Computed values

At the r2SCAN+U level, MnO12P4Rb2 in P21/c shows a volume of 14.9 Å^3/atom. According to r2SCAN+U, TlMoF6 in C2/m has a volume of 16.6 Å^3/atom. According to r²SCAN, cesium neptunium fluoride (CsNpF8) in P4/nmm has a volume of 17.1 Å^3/atom. According to r2SCAN+rVV10, La4P3Te in P63/mmc has a volume of 29.2 Å^3/atom.